Computed values

| formula | space group | system | theory | remark | result |
|---|---|---|---|---|---|
| SnNi2Zr2 | #65 | +1.5% biaxial strain in the (010) plane, other dimensions held | r²SCAN | - | N(E) within ~0.2 eV of EF 0.610 states/eV per atom; energy relative to the unstrained structure 6.862 meV atom⁻¹; ⟨σ∥⟩ (tension positive) 4.018 GPa |
| Cr4N | #65 | - | DFT-LDA | - | N(E) within ~0.2 eV of EF 1.034 states/eV per atom |
| RuCrTa2 | #225 | - | r²SCAN | - | N(E) within ~0.2 eV of EF 0.252 states/eV per atom; average vF 4.869 10⁵ m/s |
| Pb3GeSi6 | R3m | on the lattice of Sn3GeSi6 | SCAN+rVV10 | - | N(E) within ~0.2 eV of EF 0.119 states/eV per atom |
| PdNb | #123 | - | r²SCAN | - | N(E) within ~0.2 eV of EF 0.748 states/eV per atom; average vF 5.501 10⁵ m/s; Hill shear modulus 75.00 GPa; polycrystalline Young's modulus (Hill) 200.7 GPa; c11 370.9 GPa; c12 98.56 GPa |
| CuLaMg | #129 | - | HSE | - | N(E) within ~0.2 eV of EF 0.611 states/eV per atom |
| Hf2VRu | P4/mmm | - | HISS | not the ground state | N(E) within ~0.2 eV of EF 0.217 states/eV per atom; electron spin polarization in an energy window around EF -64.79 %; maximum local spin moment 2.489 Bohr magnetons |
| MoHfS3Te | #156 | at 0.5 GPa | r2SCAN+D3(BJ) | - | N(E) within ~0.2 eV of EF 0.531 states/eV per atom |
| CaMgYZn | P4mm | - | GGA-PBEsol | doubtful | N(E) within ~0.2 eV of EF 0.863 states/eV per atom |
| Au2CuY | #139 | - | DFT-LDA | - | N(E) within ~0.2 eV of EF 0.493 states/eV per atom; average vF 7.330 10⁵ m/s |
| Ta4C2PS | #187 | on the lattice of V4C2PS | r2SCAN+SOC | - | N(E) within ~0.2 eV of EF 0.314 states/eV per atom |
| TiZn2Si | P4/mmm | -2% biaxial strain in the (001) plane | DFT-LDA | - | N(E) within ~0.2 eV of EF 0.316 states/eV per atom; average vF 6.032 10⁵ m/s; energy relative to the unstrained structure 10.32 meV atom⁻¹; ⟨σ∥⟩ (tension positive) -6.452 GPa |
| Pd6ZrSb | #123 | - | optB88-vdW | - | N(E) within ~0.2 eV of EF 0.498 states/eV per atom |
| CuIr2Sc4 | #166 | - | DFT-LDA | - | N(E) within ~0.2 eV of EF 0.660 states/eV per atom |
| Cu3Au2 | #166 | - | HSE | - | N(E) within ~0.2 eV of EF 0.230 states/eV per atom |
| Mg2AuRh | P4/mmm | - | r2SCAN+rVV10 | - | N(E) within ~0.2 eV of EF 0.257 states/eV per atom |
| NbMgSb | #129 | - | HSE | - | N(E) within ~0.2 eV of EF 0.366 states/eV per atom |
| CuBa2N2 | #139 | - | r²SCAN | - | N(E) within ~0.2 eV of EF 0.731 states/eV per atom; polarization-averaged intraband plasma energy 2.786 eV; unscreened plasma energy in the basal plane 3.407 eV; ρ0λ averaged over transport directions 18.60 10⁻¹⁶ Ω m²; product of resistivity and electron mean free path in the ab plane 12.43 10⁻¹⁶ Ω m² |
| ZnPtTi4 | #65 | - | r²SCAN | - | N(E) within ~0.2 eV of EF 0.821 states/eV per atom |
| NbHfC | #160 | - | HISS+SOC | - | N(E) within ~0.2 eV of EF 0.500 states/eV per atom; average vF 5.138 10⁵ m/s |
| YCo2Ag | P4/mmm | - | GGA-PBEsol | - | N(E) within ~0.2 eV of EF 1.096 states/eV per atom; average vF 2.257 10⁵ m/s; electron spin polarization in an energy window around EF -86.04 %; Hill shear modulus 55.27 GPa; polycrystalline Young's modulus (Hill) 144.5 GPa; c11 187.0 GPa |
| Al2Ga2N3As | #156 | - | GGA-PBEsol | - | N(E) within ~0.2 eV of EF 0.138 states/eV per atom |
| BiScS2 | #15 | -1.6% uniaxial strain along [010] | GGA-PBEsol | - | N(E) within ~0.2 eV of EF 0.133 states/eV per atom; uniaxial stress (tension positive) -1.099 GPa |
| TiTa2ZrSi2 | #8 | - | mBEEF | - | N(E) within ~0.2 eV of EF 0.572 states/eV per atom |
| Al3PtZr3Ge2 | #189 | - | mBEEF | - | N(E) within ~0.2 eV of EF 0.712 states/eV per atom |
| Mn4TiSc | #216 | - | LDA (VWN) | doubtful | N(E) within ~0.2 eV of EF 1.392 states/eV per atom; electron spin polarization in an energy window around EF 51.23 %; maximum local spin moment 1.154 Bohr magnetons |
| Si2GeSn | #156 | -1% biaxial strain in the (10-10) plane | GGA-PBEsol | - | N(E) within ~0.2 eV of EF 0.144 states/eV per atom; energy relative to the unstrained structure 2.098 meV atom⁻¹; ⟨σ∥⟩ (tension positive) -1.418 GPa |
| In3WTi4 | #123 | - | r²SCAN | - | N(E) within ~0.2 eV of EF 0.744 states/eV per atom |
| In3NiLa4 | #25 | - | r²SCAN | - | N(E) within ~0.2 eV of EF 0.912 states/eV per atom |
| Zr5Zn | P4/mmm | - | HSE | - | N(E) within ~0.2 eV of EF 0.997 states/eV per atom |
| NiAs-type TiSe | P63/mmc | -2% biaxial strain in the (11-20) plane | r2SCAN+rVV10 | - | N(E) within ~0.2 eV of EF 0.590 states/eV per atom; energy relative to the unstrained structure 9.338 meV atom⁻¹; ⟨σ∥⟩ (tension positive) -4.425 GPa |
| NbPd2 | Immm | - | r²SCAN | - | N(E) within ~0.2 eV of EF 0.596 states/eV per atom; average vF 5.673 10⁵ m/s; Hill shear modulus 80.52 GPa; polycrystalline Young's modulus (Hill) 214.5 GPa; Poisson's ratio (Hill) 0.332; polycrystalline longitudinal sound velocity 5.433 km s⁻¹ |